Calculated properties

According to rev-vdW-DF2, TaW2S4Se2 (Cm, No. 8) has a minimum distance from W to its nearest neighbors of 2.401 Å and a longest W bond length in the first coordination shell of 2.558 Å.
At the r²SCAN level, monoclinic W18O49 shows a minimum distance from W to its nearest neighbors of 1.778 Å and a longest W bond length in the first coordination shell of 2.102 Å.
According to r²SCAN, W2S3 (P21/m) has a minimum distance from W to its nearest neighbors of 2.340 Å and a longest W bond length in the first coordination shell of 2.815 Å.
At the PBEsol level, RuWMoO8 (Cm, No. 8) shows a minimum distance from W to its nearest neighbors of 1.767 Å and a longest W bond length in the first coordination shell of 2.095 Å.
At the r²SCAN level, W2Mo2NbCrC6 (Cm, No. 8) shows a minimum distance from W to its nearest neighbors of 2.167 Å and a longest W bond length in the first coordination shell of 2.198 Å.
At the r²SCAN level, W2Pt2AlCu (P21/m) shows a minimum distance from W to its nearest neighbors of 2.715 Å.
According to r2SCAN+D3(BJ), ordered NbMo0.5W0.5Se4 (Pm, No. 6) has a minimum distance from W to its nearest neighbors of 2.537 Å and a longest W bond length in the first coordination shell of 2.545 Å.